Relaxed structures from a DFT study of randomly placed Ga atoms on Mo sites in Mo (Im-3m); 3.0 per 100 lattice sites

They can include metastable forms, forms that only their symmetry keeps from distorting, and reference structures, such as a clean host or a free molecule. Many lattices were held, and may come from another functional. Learned potentials proposed many of the starting structures, and made any amorphous part.

A periodic cell (6 Ga and 194 Mo atoms), relaxed in PBEsol with the lattice free:
200
Lattice="-3.1187 -6.2388 -12.4772 3.1223 -12.4726 6.2353 -14.0452 -1.5561 4.6799" pbc="T T T"
Mo -4.691 -7.806 -10.913
Mo -6.25 -9.358 -9.361
Mo -3.121 -9.359 -9.355
Mo -6.241 -6.237 -9.352
Mo -3.11 -6.238 -9.363
Mo -1.566 -14.033 -7.798
Mo -7.798 -10.908 -7.764
Mo -4.678 -10.92 -7.805
Mo -1.554 -10.914 -7.818
Mo -14.055 -7.785 -7.783
Mo -10.903 -7.782 -7.807
Mo -7.797 -7.792 -7.8
Mo -4.686 -7.802 -7.801
Mo -1.563 -7.794 -7.792
Mo -4.684 -4.679 -7.794
Mo -9.379 -12.494 -6.257
Mo -6.223 -12.498 -6.25
Mo -12.49 -9.339 -6.277
Mo -9.389 -9.333 -6.251
Mo -6.229 -9.34 -6.261
Mo -6.244 -15.596 -6.236
Mo -3.124 -15.594 -6.241
Mo -12.485 -12.473 -6.226
Mo -3.11 -12.476 -6.233
Mo -15.608 -9.352 -6.225
Mo -3.121 -9.363 -6.237
Mo -12.486 -6.2 -6.232
Mo -9.365 -6.241 -6.238
Mo -6.254 -6.236 -6.234
Mo -3.126 -6.244 -6.238
Mo -7.795 -17.172 -4.7
Mo -1.55 -17.159 -4.683
Mo -4.674 -17.147 -4.681
Mo -14.042 -14.028 -4.674
Mo -10.925 -14.039 -4.688
Mo -7.8 -14.02 -4.677
Mo -4.677 -14.036 -4.686
Mo -1.548 -14.031 -4.675
Mo -14.031 -10.911 -4.676
Mo -10.887 -10.917 -4.673
Ga -7.806 -10.915 -4.681
Mo -4.717 -10.909 -4.669
Mo -1.572 -10.911 -4.684
Mo -14.036 -7.801 -4.683
Mo -10.925 -7.794 -4.686
Mo -7.798 -7.828 -4.674
Mo -4.67 -7.787 -4.683
Mo -1.559 -7.796 -4.673
Mo -7.795 -4.673 -4.681
Mo -4.68 -4.674 -4.672
Mo -1.558 -4.676 -4.69
Mo -9.383 -18.719 -3.115
Mo -6.224 -18.688 -3.112
Mo -12.489 -15.594 -3.129
Mo -9.365 -15.603 -3.087
Mo -6.245 -15.589 -3.125
Mo -3.127 -15.585 -3.117
Mo -0.001 -15.588 -3.123
Mo -12.485 -12.476 -3.118
Mo -9.379 -12.49 -3.107
Mo -6.222 -12.491 -3.103
Mo -3.121 -12.471 -3.12
Mo -0.006 -12.472 -3.124
Mo -12.487 -9.364 -3.142
Mo -3.112 -9.358 -3.122
Mo -9.38 -9.33 -3.1
Mo -6.22 -9.343 -3.107
Mo -15.606 -6.233 -3.128
Mo -12.485 -6.245 -3.098
Mo -9.368 -6.228 -3.126
Mo -6.251 -6.232 -3.111
Mo -3.128 -6.243 -3.118
Mo -6.245 -3.124 -3.121
Mo -3.127 -3.119 -3.115
Mo -14.04 -17.152 -1.564
Mo -10.936 -17.162 -1.581
Mo -7.781 -17.162 -1.58
Mo -4.678 -17.15 -1.564
Mo -14.038 -14.031 -1.559
Mo -10.932 -14.016 -1.581
Mo -7.781 -14.02 -1.574
Mo -4.677 -14.043 -1.566
Mo -1.564 -14.034 -1.561
Mo -14.039 -10.917 -1.561
Mo -10.922 -10.905 -1.554
Mo -7.801 -10.914 -1.605
Mo -1.548 -10.92 -1.568
Mo -14.039 -7.796 -1.574
Mo -10.915 -7.786 -1.564
Mo -4.679 -7.792 -1.57
Mo -1.57 -7.806 -1.559
Mo -14.032 -4.677 -1.557
Mo -10.918 -4.669 -1.565
Mo -7.804 -4.68 -1.566
Mo -4.674 -4.674 -1.556
Mo -1.528 -4.682 -1.559
Mo -1.552 -1.554 -1.558
Mo -4.675 -10.919 -1.517
Mo -7.801 -7.793 -1.546
Mo -12.483 -18.719 -0.002
Mo -12.448 -15.596 0.004
Ga -9.358 -15.59 -0.002
Mo -6.278 -15.598 -0.005
Mo -3.127 -15.596 0.006
Mo 0.011 -15.591 -0.001
Mo -12.488 -12.466 0
Mo -9.367 -12.507 0.005
Mo -6.26 -12.486 -0.014
Mo -3.106 -12.49 -0.021
Mo 0.009 -12.47 -0.009
Mo -12.482 -9.353 -0.009
Mo -9.367 -9.371 -0.002
Mo 0.003 -9.353 -0.004
Mo -6.269 -9.33 -0.015
Mo -3.106 -9.332 -0.02
Mo -9.36 -6.251 -0.012
Mo -0.018 -6.254 0.02
Mo -12.482 -6.232 0.042
Mo -6.243 -6.234 0.002
Mo -3.128 -6.227 0.007
Mo -9.384 -3.137 0.006
Mo -6.227 -3.126 -0.022
Mo -3.123 -3.117 0.006
Mo -0.023 -3.1 0.017
Mo -7.767 -10.904 1.547
Mo -14.06 -7.81 1.542
Mo -10.898 -7.814 1.539
Mo -14.062 -4.656 1.541
Mo -10.922 -4.672 1.521
Mo -7.779 -4.668 1.542
Ga -7.788 -1.539 1.544
Mo -10.935 -17.173 1.571
Mo -7.777 -17.17 1.578
Mo -10.94 -14.012 1.572
Mo -7.781 -14.015 1.578
Mo -4.673 -13.992 1.566
Mo -1.549 -14.038 1.555
Mo 1.563 -14.031 1.562
Mo -14.038 -10.917 1.559
Mo -10.904 -10.91 1.556
Ga -4.684 -10.91 1.559
Mo -1.595 -10.911 1.561
Mo 1.556 -10.919 1.553
Mo -7.801 -7.78 1.568
Mo -4.679 -7.829 1.554
Mo -1.556 -7.785 1.559
Mo -4.673 -4.696 1.577
Mo -1.566 -4.677 1.562
Mo -4.709 -1.563 1.552
Mo -12.491 -15.583 3.133
Mo -9.359 -15.587 3.082
Mo -6.236 -15.589 3.128
Mo -12.479 -12.453 3.116
Mo -9.361 -12.463 3.126
Mo -6.258 -12.487 3.131
Mo -3.109 -12.496 3.131
Mo 0.005 -12.479 3.114
Mo 0.014 -9.357 3.112
Mo -12.491 -9.32 3.115
Mo -9.37 -9.34 3.109
Mo -6.267 -9.335 3.141
Mo -3.103 -9.337 3.14
Ga -12.481 -6.234 3.12
Mo -9.401 -6.196 3.119
Mo -6.261 -6.236 3.114
Mo -3.132 -6.231 3.118
Mo -0.006 -6.239 3.127
Mo -12.449 -3.154 3.124
Ga -9.373 -3.13 3.131
Mo -6.252 -3.132 3.128
Mo -4.675 -10.9 4.636
Mo -10.912 -14.032 4.679
Mo -7.796 -14.031 4.671
Mo -4.673 -14.028 4.711
Mo -1.55 -14.029 4.666
Mo -10.921 -10.918 4.67
Mo -7.802 -10.908 4.681
Mo -1.552 -10.907 4.685
Mo 1.564 -10.916 4.675
Mo -10.896 -7.815 4.697
Mo -7.795 -7.8 4.68
Mo -4.683 -7.782 4.677
Mo -1.562 -7.796 4.674
Mo -10.926 -4.676 4.723
Mo -7.792 -4.7 4.696
Mo -9.375 -15.586 6.219
Mo -9.365 -12.468 6.241
Mo -6.25 -12.454 6.216
Mo 0.008 -12.474 6.233
Mo -3.099 -12.448 6.219
Mo -12.484 -9.355 6.241
Mo -9.358 -9.355 6.234
Mo -12.491 -6.233 6.201
Mo -6.243 -9.352 6.255
Mo -10.914 -14.03 7.791
Mo -7.793 -14.005 7.777
Mo -10.907 -10.911 7.795
Mo -7.789 -10.906 7.798
Mo -9.371 -12.482 9.358
Mo -10.92 -14.028 10.911

A periodic cell (6 Ga and 194 Mo atoms), relaxed in PBEsol with the lattice free:
200
Lattice="0.0069 -6.239 -12.4804 -12.479 -6.2348 3.1249 -6.2395 12.4763 -6.236" pbc="T T T"
Mo -6.234 6.235 -18.681
Mo -7.808 4.656 -17.177
Mo -12.47 0.006 -15.589
Mo -9.354 0 -15.587
Mo -12.476 3.118 -15.595
Mo -9.355 3.11 -15.594
Mo -6.23 3.15 -15.598
Ga -6.231 6.233 -15.594
Mo -17.139 1.583 -14.055
Mo -17.133 -1.579 -14.046
Mo -14.023 -1.554 -14.027
Mo -10.897 -1.557 -14.03
Mo -7.76 -1.558 -14.036
Ga -4.674 -1.559 -14.039
Mo -4.667 1.525 -14.038
Mo -14.034 1.568 -14.031
Mo -10.91 1.556 -14.031
Mo -7.794 1.558 -14.015
Mo -4.656 4.646 -14.011
Mo -10.922 4.678 -14.029
Mo -7.813 4.656 -14.018
Mo -15.571 -6.214 -12.482
Mo -12.465 -6.233 -12.474
Mo -15.588 -3.118 -12.468
Mo -12.482 -3.124 -12.475
Mo -9.359 -3.115 -12.463
Mo -6.247 -3.14 -12.461
Mo -3.091 -3.142 -12.466
Mo -15.628 -0.001 -12.476
Mo -12.484 -0.004 -12.472
Mo -9.354 0.01 -12.479
Mo -6.251 0.013 -12.471
Mo -3.1 0.02 -12.457
Mo -15.588 3.124 -12.473
Mo -12.469 3.12 -12.471
Mo -9.348 3.118 -12.471
Mo -6.236 3.109 -12.476
Mo -9.359 6.239 -12.47
Mo -6.229 6.231 -12.504
Mo -4.666 -1.558 -10.956
Mo -14.069 -7.792 -10.911
Mo -10.929 -7.799 -10.92
Mo -7.792 -7.796 -10.921
Mo -4.674 -7.793 -10.916
Mo -14.03 -4.67 -10.93
Mo -10.927 -4.693 -10.936
Mo -7.777 -4.693 -10.938
Mo -4.674 -4.677 -10.913
Mo -1.573 -4.662 -10.935
Mo -14.034 -1.562 -10.916
Mo -10.936 -1.54 -10.936
Mo -7.78 -1.548 -10.936
Mo -17.135 1.58 -10.896
Mo -14.028 1.555 -10.894
Mo -10.913 1.562 -10.916
Mo -7.794 1.557 -10.885
Mo -4.675 1.567 -10.919
Mo -14.03 4.68 -10.912
Mo -10.906 4.672 -10.911
Mo -7.788 4.673 -10.921
Mo -4.677 4.675 -10.907
Mo -7.793 7.791 -10.906
Mo -12.464 -9.348 -9.359
Mo -9.351 -9.345 -9.354
Mo -12.476 -6.237 -9.36
Mo -9.355 -6.205 -9.355
Mo -6.215 -6.239 -9.364
Mo -3.077 -6.237 -9.361
Mo -15.583 -3.111 -9.353
Mo -12.444 -3.107 -9.352
Ga -9.353 -3.109 -9.355
Mo -6.271 -3.122 -9.357
Mo -3.136 -3.112 -9.357
Mo -9.358 -0.055 -9.371
Mo -15.579 0.004 -9.355
Mo -12.474 0.012 -9.356
Mo -6.207 -0.02 -9.377
Mo -3.109 -0.001 -9.354
Mo -15.597 3.118 -9.357
Mo -12.492 3.121 -9.355
Mo -9.386 3.128 -9.35
Mo -6.218 3.128 -9.376
Mo -3.114 3.113 -9.362
Mo -12.469 6.237 -9.353
Mo -9.35 6.246 -9.356
Mo -6.241 6.237 -9.365
Mo -6.237 9.351 -9.354
Mo -18.711 3.122 -9.345
Mo -14.028 -7.792 -7.788
Mo -10.914 -7.79 -7.797
Mo -7.8 -7.793 -7.799
Mo -14.038 -4.68 -7.789
Mo -10.935 -4.69 -7.776
Mo -7.775 -4.68 -7.784
Mo -4.676 -4.68 -7.802
Mo -1.575 -4.661 -7.783
Mo -14.042 -1.565 -7.801
Mo -4.672 -1.568 -7.815
Mo -1.559 -1.555 -7.799
Mo -10.935 -1.545 -7.776
Mo -7.782 -1.506 -7.781
Mo -10.899 1.547 -7.812
Ga -7.786 1.541 -7.817
Mo -17.156 1.559 -7.793
Mo -14.026 1.558 -7.756
Mo -4.712 1.556 -7.799
Mo -17.155 4.681 -7.793
Mo -14.037 4.685 -7.793
Mo -10.928 4.692 -7.805
Mo -7.776 4.677 -7.811
Mo -4.672 4.675 -7.778
Mo -10.915 7.791 -7.797
Mo -7.781 7.792 -7.789
Mo -9.353 -3.111 -6.278
Mo -15.618 -0.018 -6.252
Mo -12.47 -0.016 -6.254
Mo -15.602 3.14 -6.253
Mo -12.476 -9.386 -6.236
Mo -12.479 -6.243 -6.244
Mo -9.36 -6.239 -6.232
Mo -6.238 -6.231 -6.239
Mo -12.475 -3.116 -6.224
Mo -6.226 -3.117 -6.239
Mo -3.114 -3.115 -6.242
Mo -9.376 0.011 -6.22
Mo -6.222 -0.01 -6.223
Mo -3.12 0.002 -6.238
Mo -12.422 3.133 -6.248
Ga -9.375 3.132 -6.213
Mo -6.244 3.14 -6.225
Mo -3.13 3.118 -6.243
Mo -15.596 6.241 -6.23
Mo -12.482 6.245 -6.234
Mo -9.358 6.208 -6.23
Mo -6.242 6.241 -6.239
Mo -9.355 9.344 -6.238
Mo -6.243 9.346 -6.239
Mo -10.915 -7.786 -4.675
Mo -14.052 -4.662 -4.672
Mo -10.921 -4.667 -4.673
Mo -7.8 -4.669 -4.677
Mo -4.674 -4.679 -4.682
Mo -10.913 -1.561 -4.677
Mo -7.803 -1.561 -4.676
Mo -4.684 -1.553 -4.682
Mo -1.56 -1.56 -4.679
Mo -14.03 -1.519 -4.677
Mo -7.795 1.54 -4.683
Mo -17.124 1.56 -4.67
Ga -14.034 1.565 -4.674
Mo -10.967 1.554 -4.662
Mo -4.674 1.569 -4.679
Mo -1.562 1.56 -4.68
Mo -14.042 4.648 -4.669
Mo -17.16 4.685 -4.675
Mo -7.792 4.692 -4.661
Mo -14.041 7.787 -4.671
Mo -10.914 7.805 -4.672
Mo -7.796 7.793 -4.671
Mo -4.683 7.793 -4.678
Mo -10.936 4.703 -4.648
Mo -4.683 4.68 -4.644
Mo -12.478 -6.235 -3.127
Mo -9.348 -6.241 -3.114
Mo -12.488 -3.117 -3.111
Mo -9.363 -3.113 -3.134
Mo -6.238 -3.118 -3.122
Mo -3.113 -3.12 -3.118
Mo -15.621 -0.015 -3.099
Mo -12.458 -0.016 -3.096
Mo -9.35 0.005 -3.112
Mo -6.245 -0.001 -3.116
Mo -3.125 -0.001 -3.119
Mo -15.618 3.137 -3.091
Mo -12.465 3.142 -3.093
Mo -9.361 3.125 -3.136
Mo -6.263 3.099 -3.126
Mo -3.102 3.103 -3.141
Mo -15.592 6.244 -3.119
Mo -6.255 6.268 -3.131
Mo -10.923 -4.675 -1.555
Mo -7.798 -4.673 -1.554
Mo -14.046 -1.561 -1.556
Mo -10.921 -1.552 -1.563
Mo -7.799 -1.55 -1.563
Mo -4.67 -1.553 -1.557
Mo -1.554 -1.561 -1.561
Mo -14.037 1.567 -1.586
Mo -10.917 1.566 -1.555
Mo -7.806 1.563 -1.57
Mo -4.685 1.596 -1.557
Mo -1.557 1.556 -1.562
Mo -12.479 -6.234 0.017
Mo -12.477 -3.11 0.007
Mo -9.357 -3.118 0.01
Mo -6.233 -3.115 0.003
Mo -9.359 0.003 -0.003
Mo -6.242 -0.001 -0.003
Mo -3.131 -0.007 -0.003
Mo -10.919 -4.674 1.56

A periodic cell (6 Ga and 194 Mo atoms), relaxed in PBEsol with the lattice free:
200
Lattice="0.001 12.4735 6.2392 0.0019 6.2361 -12.477 -15.601 -0.002 0.0014" pbc="T T T"
Mo -12.479 6.238 -12.468
Mo -9.351 6.233 -12.473
Mo -14.044 7.794 -10.93
Mo -10.918 7.787 -10.923
Mo -7.795 7.787 -10.927
Mo -4.675 7.803 -10.917
Mo -1.561 7.814 -10.916
Mo -15.595 6.243 -9.357
Mo -12.474 6.236 -9.351
Mo -9.356 6.235 -9.36
Mo -6.242 6.223 -9.358
Mo -3.121 6.196 -9.357
Mo -3.118 9.336 -9.369
Mo -12.48 9.353 -9.352
Mo -9.355 9.354 -9.35
Mo -6.234 9.35 -9.353
Mo 0.001 9.354 -9.355
Mo -9.357 12.47 -9.355
Mo -15.58 12.458 -9.338
Mo -6.244 12.475 -9.343
Mo -3.138 12.456 -9.335
Mo -14.041 4.667 -7.79
Mo -10.939 4.69 -7.82
Mo -7.784 4.692 -7.809
Mo -4.691 4.692 -7.782
Mo -1.539 4.692 -7.784
Mo -14.037 7.791 -7.803
Mo -10.92 7.789 -7.804
Mo -7.8 7.796 -7.801
Mo -4.679 7.798 -7.797
Mo -1.559 7.795 -7.799
Mo -14.039 10.915 -7.804
Mo -10.919 10.909 -7.791
Mo -7.798 10.916 -7.807
Mo -4.678 10.913 -7.802
Mo -1.564 10.911 -7.789
Mo -14.035 14.034 -7.787
Mo -10.916 14.025 -7.785
Mo -7.796 14.034 -7.796
Mo -4.683 14.031 -7.8
Mo -1.556 14.035 -7.836
Mo -6.238 15.598 -6.252
Mo -3.133 3.119 -6.239
Mo -12.487 6.231 -6.232
Mo -9.35 6.199 -6.237
Mo -6.231 6.23 -6.239
Mo -3.12 6.242 -6.238
Mo -0.002 6.233 -6.242
Mo -9.358 9.339 -6.232
Mo -6.237 9.339 -6.234
Mo -12.473 9.352 -6.23
Mo -3.119 9.356 -6.241
Mo -0.003 9.352 -6.235
Mo -12.481 12.475 -6.239
Mo -9.36 12.471 -6.24
Mo -6.238 12.472 -6.199
Mo -3.116 12.472 -6.237
Mo -0.004 12.472 -6.229
Mo -12.477 15.589 -6.235
Mo -9.356 15.59 -6.222
Mo -3.118 15.592 -6.204
Mo 0.003 15.595 -6.244
Mo -14.042 4.674 -4.675
Mo -10.939 4.682 -4.659
Mo -7.779 4.694 -4.664
Mo -4.693 4.693 -4.69
Mo -1.539 4.7 -4.688
Mo -14.039 7.79 -4.67
Mo -10.916 7.8 -4.683
Mo -7.799 7.793 -4.673
Mo -4.679 7.79 -4.678
Mo -1.563 7.805 -4.663
Mo -14.045 10.911 -4.68
Mo -10.92 10.916 -4.657
Mo -7.819 10.893 -4.698
Mo -4.659 10.891 -4.698
Mo -1.559 10.913 -4.678
Mo -14.031 14.026 -4.673
Mo -10.921 14.029 -4.674
Mo -7.818 14.046 -4.696
Mo -4.675 14.033 -4.723
Mo -1.539 14.012 -4.711
Mo -14.031 17.142 -4.674
Mo -10.913 17.141 -4.692
Mo -7.803 17.145 -4.675
Mo -4.697 17.17 -4.695
Mo -1.538 17.173 -4.7
Mo -9.341 3.117 -3.157
Mo -12.496 3.116 -3.118
Mo -6.199 3.11 -3.121
Ga -3.116 3.118 -3.121
Mo -0.038 3.114 -3.117
Mo -12.482 6.232 -3.113
Mo -9.36 6.239 -3.11
Mo -6.24 6.248 -3.123
Mo -3.123 6.193 -3.122
Mo 0.002 6.235 -3.131
Mo -9.363 9.349 -3.119
Mo -3.115 9.348 -3.121
Mo -12.481 9.352 -3.116
Mo -6.244 9.388 -3.107
Mo 0.001 9.352 -3.119
Mo -12.461 12.474 -3.125
Mo -9.315 12.467 -3.126
Ga -6.242 12.471 -3.116
Mo -3.157 12.515 -3.113
Mo -0.006 12.467 -3.107
Mo -12.494 15.59 -3.124
Mo -9.344 15.591 -3.08
Mo -6.189 15.551 -3.125
Ga -3.111 15.592 -3.118
Mo -0.04 15.592 -3.122
Mo -14.035 1.563 -1.57
Mo -10.919 1.568 -1.559
Mo -7.806 1.564 -1.563
Mo -14.034 4.678 -1.561
Mo -10.921 4.679 -1.554
Mo -7.804 4.677 -1.559
Mo -14.038 7.796 -1.553
Mo -10.918 7.791 -1.562
Mo -7.797 7.788 -1.557
Mo -4.681 7.801 -1.561
Mo -14.046 10.918 -1.563
Mo -1.558 10.92 -1.565
Mo -14.043 14.028 -1.558
Mo -10.943 14.018 -1.577
Mo -7.797 14.039 -1.56
Mo -4.699 1.542 -1.547
Mo -1.539 1.541 -1.543
Mo -4.701 4.697 -1.544
Mo -1.543 4.698 -1.542
Mo -1.56 7.808 -1.522
Mo -10.927 10.908 -1.517
Mo -7.817 10.886 -1.545
Mo -4.658 10.897 -1.541
Mo -4.674 14.03 -1.523
Mo -1.537 14.013 -1.545
Mo -6.242 0.003 -0.003
Mo -12.482 3.12 0.001
Mo -9.358 3.116 -0.014
Mo -6.239 3.121 0.008
Mo -3.12 3.115 -0.031
Mo 0.001 3.112 0.011
Mo -15.583 6.224 -0.012
Mo -12.477 6.231 0
Mo -9.356 6.233 0.004
Mo -6.242 6.243 0
Mo -3.139 6.225 -0.014
Mo -12.493 9.336 -0.013
Mo -9.341 9.342 -0.015
Mo -15.589 9.375 -0.015
Mo -6.238 9.357 0.008
Mo -3.14 9.373 -0.013
Mo -12.507 12.481 -0.017
Mo -9.338 12.522 -0.013
Mo -6.229 12.469 -0.036
Mo -3.118 12.47 0.004
Mo -0.006 12.475 0.006
Mo -15.583 15.586 0.001
Mo -12.443 15.587 -0.004
Ga -9.365 15.583 0.007
Mo -6.281 15.587 0
Mo -4.694 14.018 1.547
Mo -1.543 14.003 1.542
Mo -14.04 4.673 1.554
Mo -10.921 4.688 1.562
Mo -7.797 4.676 1.554
Mo -4.682 4.675 1.562
Mo -1.561 4.712 1.566
Mo -14.084 7.795 1.57
Mo -10.937 7.834 1.566
Mo -7.784 7.794 1.564
Mo -4.642 7.799 1.559
Ga -1.566 7.801 1.564
Mo -13.998 10.923 1.563
Ga -10.912 10.92 1.555
Mo -7.838 10.917 1.567
Mo -4.7 10.922 1.562
Mo -1.55 10.879 1.554
Mo -14.043 14.04 1.553
Mo -10.937 13.979 1.58
Mo -7.781 14.026 1.578
Mo -12.473 6.233 3.118
Mo -12.494 9.333 3.134
Mo -9.339 9.335 3.135
Mo -15.587 9.371 3.135
Mo -6.239 9.357 3.119
Mo -12.5 12.481 3.139
Mo -9.342 12.485 3.14
Mo -6.237 12.464 3.104
Mo -3.125 12.517 3.115
Mo -0.002 12.471 3.119
Mo -3.138 9.392 3.151
Mo -10.922 10.917 4.64
Mo -14.05 10.913 4.687
Mo -7.79 10.916 4.688
Mo -4.675 10.906 4.678
Mo -1.56 10.918 4.675
Mo -3.118 12.469 6.236
Mo 0.001 12.473 6.236
